First-principles data

Calculations on gaseous As(SiH3) (name: (silyl)arsenic) with binary-encounter-Bethe (BEB) theory on Hartree-Fock orbitals with an ωB97M-V threshold (remark: this method missed its lab check) yield a σ$_{max}$ (total electron-impact ionization) of 8.89 Å².
Calculations on molecularly adsorbed H(acac) on Ir(100) (Hacac: acetylacetone (enol)) with rev-vdW-DF2 yield a change in zero-point energy upon adsorption of 0 eV, a Bader charge on the adsorbate (net) of -0.44 e, a work-function difference between the surface with and without the adsorbate, one adsorbate per 1.19 nm² of -0.91 eV and a highest unscaled harmonic adsorbate frequency ω$_{max}$ of 3079 cm⁻¹.
Calculations on Si on Ga's site with added H near the interface of Si3N4 on the polar faces of GaN (Ga-face GaN(0001)/Si$_3$N$_4$, interface no. 1, 0.8 Å on the GaN side) with r²SCAN (remark: one site in one model; its depth differs with its charge; this method missed its lab check) yield a N-H bond length, charge state +2 of 1.040 Å, a harmonic N–H stretching wavenumber in charge state +2 of 3077 cm⁻¹, an anharmonic N–H stretch-mode frequency at charge state +2 of 2820 cm⁻¹, a harmonic N–deuterium stretch wavenumber, q = +2 of 2248 cm⁻¹ and an anharmonic N–D stretching-mode wavenumber (q = +2) of 2113 cm⁻¹.
Calculations on a gain peak (mostly the N-H stretch of weakly hydrogen-bonded NH bonded to three Ti) in the infrared difference spectrum (after less before, reacting groups only, field normal to the surface, 20 cm-1 line width) of the step N-H* + MoO2Cl2 → N-MoO2Cl* + HCl on TiN(111), with a full layer of NH in the places of the next N (0.9 nm² cell) with r2SCAN+rVV10 (remark: such values missed their lab check in r2SCAN+rVV10; an idealized termination; the product may have lower forms) yield a harmonic vibrational wavenumber ν̃ of 3467 cm⁻¹.
Calculations on an F atom (in F5Mo; bonded to Mo; one of 2 alike) of reacted MoF6 (split into F5MoO (with O from the slab, on La) and F (on La)) on clean h-La$_2$O$_3$(0001) surface (θ = 0.83 nm⁻²) with r2SCAN ΔSCF on r2SCAN+rVV10 geometries (remark: not checked against measurements; other products may be lower) yield an initial-state contribution to the fluorine 1s chemical shift from fluorine bonded to molybdenum in MoF$_6$ vapour of -0.86 eV.
With r2SCAN on HSE06 geometries, we obtain for a Sb–Al defect pair (Sb$_\text{Sn}$–Al$_\text{Sn}$) in tetragonal rutile O$_2$Sn (charge +1, spin 1/2, about C1 symmetry, nucleus: Sb with 6 O at 1.99 to 2.02 Å, part of the defect, 4.14 Å from the atom with the most spin) a ¹²¹Sb nuclear quadrupole coupling constant of -55.6 MHz and a net spin within the atom's Voronoi cell of 0.000 electrons.
Calculations on the reaction I(g) → I(surface) on initially bare InP(110), after adsorbing 8.2 I per nm² (1.47 nm² cell) with r2SCAN+rVV10 (remark: this method missed its lab check on metals; a rebuilt layer, which a real surface needn't reach) yield an average reaction energy from zero to this coverage of -2.28 eV.
With HSE06, we obtain for a Ta–Lu defect pair (Ta$_\text{Hf}$–Lu$_\text{Hf}$) in m-HfO$_2$ (charge-state-specific ground-state geometry) (remark: not checked against measurements) a lowest principal value of the force dipole tensor at defect charge q = 0 (positive when it dilates the crystal) of -0.4 eV, a P$_2$ (q = 0), elastic dipole tensor eigenvalue with P$_1$ ≤ P$_2$ ≤ P$_3$ (positive for expansion) of 1.8 eV and a largest principal value of the elastic dipole tensor in charge state 0 (positive for lattice expansion) of 4.2 eV.